{"formula": "WS₂", "case": "2D slab", "xc": "HSEsol", "theoretical energy gap [eV]": 2.43}